We ran MACE-MPA-0 (machine-learned potential) on ScPtNiGa intermetallic (#187) and found that its lowest optical phonon at the zone centre (negative if imaginary) is 63.43 cm⁻¹.
We ran MACE-MPA-0 (machine-learned potential) on LaY4 (R-3m) and found that its lowest optical phonon at the zone centre (negative if imaginary) is 36.94 cm⁻¹.
When CaZrIr2 (P4/mmm) is calculated with DFT-PBEsol, the lowest optical phonon at the zone centre (negative if imaginary) is 88.51 cm⁻¹.
When Co3CuAl4 intermetallic (#10) is calculated with MACE-MPA-0 (machine-learned potential), the lowest optical phonon at the zone centre (negative if imaginary) is 106.2 cm⁻¹.
When PdRb2SSe (#36) is calculated with DFT-PBEsol, the lowest optical phonon at the zone centre (negative if imaginary) is 15.33 cm⁻¹.
We ran EAM (force field) on Fe2Pd8Au intermetallic (#12) and found that its lowest optical phonon at the zone centre (negative if imaginary) is 82.37 cm⁻¹.
We ran DFT-PBEsol on Sr2Ag intermetallic (#12) and found that its lowest optical phonon at the zone centre (negative if imaginary) is 55.08 cm⁻¹.
We ran EAM (force field) on CoPt2Pd intermetallic (#123) and found that its lowest optical phonon at the zone centre (negative if imaginary) is 77.98 cm⁻¹.